orthorhombic TaMnIr₂ (Pmmm, No. 47), external pressure of 4 GPa; DFT-PBEsol (remark: not the ground state); net magnetic moment μ 0.00 μB/atom
orthorhombic HfTi₂VO₈ (C222, No. 21), +1.6% biaxial (100) strain at constant perpendicular cell length; DFT (LDA); net magnetic moment μ 0.08 μB/atom